ScHfTaO₆ in P4₂nm; DFT-r2SCAN; C11 279 GPa; C12 192 GPa; C13 146 GPa; C33 469 GPa; C44 103 GPa; C66 211 GPa
MgPd₇Si₂ in I4/mmm; DFT-r2SCAN; C11 228 GPa; C12 147 GPa; C13 115 GPa; C33 235 GPa; C44 47.7 GPa; C66 96.2 GPa
Ca6Si2NF in Fm-3m; DFT-r2SCAN; C11 122 GPa; C12 22.1 GPa; C44 45.6 GPa
Dy₂OsB₆ in Pbam; DFT-r2SCAN; C44 201 GPa; C55 206 GPa; C66 219 GPa
YMn8Fe4 in Cm; DFT-r2SCAN; C46 -1.1 GPa
ScTaGe in P4/nmm; DFT-r2SCAN; C11 168 GPa; C12 149 GPa; C13 67.9 GPa; C33 239 GPa; C44 66.8 GPa; C66 130 GPa
Mg2PtGa6 in C2/m; DFT-r2SCAN; C11 92.6 GPa; C12 88.5 GPa; C13 60.4 GPa; C22 96.1 GPa; C23 57.7 GPa; C33 153 GPa
C18H10Ca2CuO14 in P-1; r2SCAN+rVV10; C24 18.6 GPa; C25 -8.5 GPa; C26 4.7 GPa; C34 8.2 GPa; C35 -8.8 GPa; C36 -6.2 GPa
RhGaGe₂ in Cmcm; DFT-r2SCAN; C44 67.3 GPa; C55 56.7 GPa; C66 44.7 GPa
Zr₂Cu₇ in C2/m; DFT-r2SCAN; C11 242 GPa; C12 110 GPa; C13 108 GPa; C22 245 GPa; C23 104 GPa; C33 238 GPa
Al2SiO4F2 in Pnma; DFT-r2SCAN; C11 346 GPa; C12 81.2 GPa; C13 122 GPa; C22 298 GPa; C23 80.7 GPa; C33 280 GPa
Ba4Bi3F17 in P1; DFT-r2SCAN; C44 31.0 GPa; C55 39.6 GPa; C66 33.0 GPa; C14 1.6 GPa; C15 -2.9 GPa; C16 10.0 GPa